crystal; system; theory; remark; Si 2p3/2 BE (vs. E_vac of the adsorbate-free surface, one-point calibration to experiment) [eV]; EB(Si 2p3/2) − EB(substrate Si 2p3/2) [eV]
H-terminated Si(100)-(2×1) (one H per dimer atom); "surface Si atom (bonded to 3 Si, and to Mg of the adsorbate; 0.1 Å above the adsorbate-free surface's top heavy atom) beside the adsorbed product of the step Si-H* + MgCp2 → Si-Mg(C5H5)* + CpH, surface coverage 0.85 nm⁻²"; PBEsol ΔSCF on r2SCAN+rVV10 geometries; "its lab check passed, but had no case like this; the product may have lower forms"; 103.78; -0.22
dried amorphous SiO2, with strained, exposed Si and 1.4 free OH per nm²; "surface Si atom (bonded to 4 O, and to N of the adsorbate; 1.5 Å below the adsorbate-free surface's top heavy atom) beside intact adsorbed aniline, coverage 0.69 per nm²"; PBEsol ΔSCF on r2SCAN+rVV10 geometries; "its lab check passed, but had no case like this; one small patch, and a learned potential made the glass; the surface is metastable, as it has a lower form"; 108.98; 0.41